Computed values

amorphous In-Ga-Zn-O (In:Ga:Zn = 3:1:1), O atom (bonded to 4 In at 2.14 to 2.21 Å), pristine structure from quench run 4 by r2SCAN with semicore states (remark: such values missed their lab check; a learned potential made the glass) → ¹⁷O C_Q 2.19 MHz
amorphous InGaZnO4, O atom (bonded to 1 Ga and 2 Zn; to 1 Ga and 3 Zn without the defect; 3.63 Å from the defect) at interstitial H (charge -1; as a hydroxyl; nearest metals In at 2.5 Å, Ga at 2.6 Å, Ga at 2.7 Å, In at 2.8 Å and Ga at 2.9 Å) by HSE06 on r2SCAN geometries (remark: such values missed their lab check; a learned potential made the glass; metals trap two of the electrons, and in HSE06 such forms are almost never as stable as charge +1) → ¹⁷O C_Q 4.98 MHz
amorphous Ga2O3, O atom (bonded to 3 Ga; 3.89 Å from the defect) at an O vacancy holding two H (charge +2; as one H on metal and a hydroxyl; the missing O was bonded to 3 Ga; nearest metals Ga at 1.8 Å, Ga at 1.8 Å, Ga at 2.6 Å, Ga at 3.1 Å and Ga at 3.5 Å) by HSE06 on r2SCAN geometries (remark: such values missed their lab check; a learned potential made the glass) → ¹⁷O C_Q 4.42 MHz
amorphous In-Ga-Zn oxide (In:Ga:Zn = 2:1:2), O atom (bonded to 3 In; 3.33 Å from the defect) at interstitial H (charge -1; as a hydroxyl; nearest metals Zn at 2.6 Å, In at 2.7 Å, In at 2.7 Å, Zn at 2.9 Å and In at 2.9 Å) by LAK on r2SCAN geometries (remark: such values missed their lab check; a learned potential made the glass; it may ionize in a larger cell; metals trap two of the electrons, and in HSE06 such forms are almost never as stable as charge +1) → ¹⁷O C_Q 3.25 MHz
amorphous In-Ga-Zn-O (In:Ga:Zn = 2:1:1), O atom (bonded to 1 In, 1 Ga and 2 Zn at 1.92 to 2.26 Å), pristine structure from quench run 3 by r2SCAN with semicore states (remark: such values missed their lab check; a learned potential made the glass) → ¹⁷O C_Q 3.03 MHz
amorphous In2O3, O atom (neighbours In at 2.07 Å (which has 6 O), In at 2.09 Å (5 O), In at 2.11 Å (5 O); 2.71 Å from the defect) at interstitial H (charge -1; as H on metal; nearest metals In at 2.0 Å, In at 2.0 Å, In at 2.6 Å, In at 2.8 Å and In at 3.4 Å) by r2SCAN (remark: such values missed their lab check; a learned potential made the glass; usually not the lowest form at this charge) → ¹⁷O C_Q 4.58 MHz, η (EFG) 0.78
amorphous In-Zn oxide (In:Zn = 5:1), O atom (bonded to 3 In; 3.88 Å from the defect) at interstitial H (charge -1; as H on metal; nearest metals In at 1.9 Å, In at 1.9 Å, Zn at 2.8 Å, Zn at 2.9 Å and In at 3.1 Å) by LAK on r2SCAN geometries (remark: such values missed their lab check; a learned potential made the glass; usually not the lowest form at this charge; includes a lasting rearrangement of the glass) → ¹⁷O C_Q 5.22 MHz
amorphous In-Ga-Zn-O (In:Ga:Zn = 1:1:2), O atom (bonded to 1 In, 1 Ga and 1 Zn; 3.76 Å from the defect) at interstitial H (charge -1; as a hydroxyl; nearest metals Zn at 2.3 Å, Zn at 2.4 Å, In at 2.5 Å, Zn at 2.8 Å and Zn at 3.1 Å) by r2SCAN (remark: such values missed their lab check; a learned potential made the glass; metals trap two of the electrons, and in HSE06 such forms are almost never as stable as charge +1) → ¹⁷O C_Q 3.64 MHz, η (EFG) 0.58
amorphous In-Ga-Zn-O (In:Ga:Zn = 4:2:3), O atom (bonded to 1 In and 2 Ga at 1.85 to 2.21 Å), pristine structure from quench run 2 by HSE06 on r2SCAN geometries (remark: such values missed their lab check; a learned potential made the glass) → ¹⁷O C_Q 4.92 MHz
amorphous In-Ga-Zn oxide (In:Ga:Zn = 5:1:3), O atom (neighbours Ga at 1.90 Å (which has 5 O), Zn at 2.16 Å (4 O), In at 2.16 Å (5 O), Zn at 2.17 Å (5 O); 2.49 Å from the defect) at an O vacancy (charge +2; the missing O was bonded to 3 In and 1 Ga; nearest metals In at 2.3 Å, In at 2.3 Å, Ga at 2.5 Å, In at 2.6 Å and In at 3.4 Å) by r2SCAN (remark: such values missed their lab check; a learned potential made the glass) → ¹⁷O C_Q 3.78 MHz, η (EFG) 0.73
amorphous In-Ga-Zn-O (In:Ga:Zn = 1:3:6), O atom (bonded to 1 In, 1 Ga and 2 Zn; 3.59 Å from the defect) at an O vacancy holding two H (charge 0; as two H on metals; the missing O was bonded to 1 In, 1 Ga and 2 Zn; nearest metals Ga at 1.8 Å, Zn at 1.8 Å, Zn at 2.5 Å, In at 2.9 Å and Zn at 3.5 Å) by HSE06 on r2SCAN geometries (remark: such values missed their lab check; a learned potential made the glass; includes a lasting rearrangement of the glass) → ¹⁷O C_Q 3.28 MHz
amorphous In-Ga-Zn-O (In:Ga:Zn = 4:1:1), O atom (bonded to 2 In and 2 Ga at 1.91 to 2.39 Å), pristine structure from quench run 1 by r2SCAN (remark: such values missed their lab check; a learned potential made the glass) → ¹⁷O C_Q 4.50 MHz, η (EFG) 0.35
amorphous In-Ga-Zn-O (In:Ga:Zn = 3:1:2), O atom (bonded to 2 In, 1 Ga and 1 Zn at 1.83 to 2.49 Å), pristine structure from quench run 3 by r2SCAN with semicore states (remark: such values missed their lab check; a learned potential made the glass) → ¹⁷O C_Q 3.50 MHz
indium gallium oxide (amorphous, 1 In per 2 Ga), O atom (bonded to 2 In and 2 Ga; 3.55 Å from the defect) at an O vacancy (charge 0; the missing O was bonded to 1 In and 2 Ga; nearest metals Ga at 1.4 Å, Ga at 2.0 Å, In at 2.1 Å, Ga at 3.4 Å and Ga at 3.4 Å) by r2SCAN (remark: such values missed their lab check; a learned potential made the glass) → ¹⁷O C_Q -3.48 MHz, η (EFG) 0.12
amorphous In-Ga-Zn-O (In:Ga:Zn = 1:2:1), O atom (bonded to 1 In and 3 Zn; 3.36 Å from the defect) at an O vacancy (charge +2; the missing O was bonded to 1 In, 1 Ga and 1 Zn; nearest metals Zn at 2.1 Å, Ga at 2.7 Å, In at 2.9 Å, Zn at 3.4 Å and Ga at 3.5 Å) by HSE06 on r2SCAN geometries (remark: such values missed their lab check; a learned potential made the glass; includes a lasting rearrangement of the glass) → ¹⁷O C_Q -1.65 MHz
amorphous In-Ga-Zn-O (In:Ga:Zn = 2:3:1), O atom (bonded to 2 In and 1 Ga; 3.78 Å from the defect) at interstitial H (charge -1; as a hydroxyl; nearest metals Ga at 2.5 Å, Ga at 2.7 Å, In at 2.8 Å, In at 3.0 Å and Ga at 3.2 Å) by HSE06 on r2SCAN geometries (remark: such values missed their lab check; a learned potential made the glass; it may ionize in a larger cell; metals trap two of the electrons, and in HSE06 such forms are almost never as stable as charge +1) → ¹⁷O C_Q 5.59 MHz
indium zinc oxide (amorphous, 1 In per 2 Zn), O atom (bonded to 1 In and 3 Zn at 1.95 to 2.25 Å), pristine structure from quench run 1 by r2SCAN with semicore states (remark: such values missed their lab check; a learned potential made the glass) → ¹⁷O C_Q -3.33 MHz
amorphous In-Ga-Zn-O (In:Ga:Zn = 2:2:1), O atom (bonded to 2 In and 1 Ga at 1.86 to 2.20 Å), pristine structure from quench run 7 by LAK on r2SCAN geometries (remark: such values missed their lab check; a learned potential made the glass) → ¹⁷O C_Q 4.66 MHz
amorphous In-Ga-Zn-O (In:Ga:Zn = 1:3:2), O atom (bonded to 1 In, 1 Ga and 1 Zn at 1.84 to 2.16 Å), pristine structure from quench run 3 by HSE06 on r2SCAN geometries (remark: such values missed their lab check; a learned potential made the glass) → ¹⁷O C_Q 4.96 MHz
amorphous In-Ga-Zn oxide (In:Ga:Zn = 10:1:1), O atom (bonded to 4 In at 2.16 to 2.27 Å), defect-free, quenched sample 3 by HSE06 on r2SCAN geometries (remark: such values missed their lab check; a learned potential made the glass) → ¹⁷O C_Q -2.23 MHz
gallium zinc oxide (amorphous, 1 Ga per 2 Zn), O atom (bonded to 1 Ga and 3 Zn; 3.15 Å from the defect) at an O vacancy (charge 0; the missing O was bonded to 2 Ga and 1 Zn; nearest metals Ga at 1.6 Å, Ga at 1.6 Å, Zn at 2.9 Å, Zn at 3.4 Å and Zn at 3.4 Å) by LAK on r2SCAN geometries (remark: such values missed their lab check; a learned potential made the glass; includes a lasting rearrangement of the glass) → ¹⁷O C_Q 2.87 MHz